Simulation summary

Q: What does r2SCAN meta-GGA give for an isolated Ag impurity in SnCu3 in P63/mmc, hexagonal?
A: The heat of solution of silver on the copper sublattice is 0.40 eV, the heat of solution of silver on the copper sublattice at the solubility limit is 0.40 eV, the volume change per Ag atom substituting for Cu is 6.5 Å3 and the Ag_Cu–vacancy binding energy is 0.12 eV.